* rhombohedral ordered SnTe<sub>0.25</sub>S<sub>0.75</sub> (space group R3, rhombohedral): r²SCAN+rVV10 shear modulus 11 GPa, Young's modulus 28 GPa
* monoclinic Y<sub>2</sub>Mo<sub>4</sub>O<sub>15</sub> (space group P2<sub>1</sub>/c, monoclinic), (100) facet: r2SCAN adsorption energy of whole H2 in r2SCAN -0.08 eV
* orthorhombic CsGeOF (space group Pna2<sub>1</sub>, orthorhombic): HSE06 calculated band gap 3.97 eV
* rhombohedral Ca<sub>6</sub>Ir (space group R-3, rhombohedral): r2SCAN (remark: the magnetic order is undecided) net moment 0.04 μB per atom
* cubic Fe<sub>2</sub>NiRu (space group Fm-3m, cubic): r2SCAN largest atomic moment 3.22 μB, magnetisation 0.00 T, size of the spin polarisation at Fermi level 0.00 %, lead of parallel spins over the best other order -20 meV per magnetic atom
* monoclinic K<sub>3</sub>Bi<sub>2</sub>(AsO<sub>4</sub>)<sub>3</sub> (space group C2/c, monoclinic), (31-2) facet: r2SCAN surface energy 0.52 J/m²
* triclinic Y<sub>18</sub>MnMo<sub>5</sub>O<sub>36</sub> (space group P-1, triclinic): r²SCAN+U (remark: the magnetic order is undecided) net moment 0.12 μB per atom
* cubic Sr<sub>2</sub>TiGeO<sub>6</sub> (space group Fm-3m, cubic), neutral oxygen-site vacancy: r²SCAN with the RPA's correction energy of a vacancy of O with the RPA's correction 5.21 eV
* tetragonal LaScGe (space group I4/mmm, tetragonal): PBEsol bulk modulus 60 GPa
* tetragonal Ba<sub>3</sub>Ge<sub>4</sub>Se (space group I4/mcm, tetragonal), neutral selenium-site vacancy: r²SCAN+rVV10 change of the net moment by a vacancy 0.96 μB
* CsGaTiGeO6 (space group C2): r2SCAN electron self-trapping energy 0.83 eV, depth of the self-trapped electron's level 2.21 eV, self-trapping energy of an electron on a metal or metalloid 0.83 eV
* Er6RuPd2 (space group P-62m), (11-21) surface: r2SCAN surface energy 1.11 J/m²